[PBEsol] O at the Σ3 (112)[1-10] symmetric tilt grain boundary in fcc Ir, 1.38 solute atoms per nm² (remark: the same calculation in r2SCAN missed its lab check): minimum segregation energy over all sites, relative to the most stable bulk Ir site (negative if bound) = -0.87 eV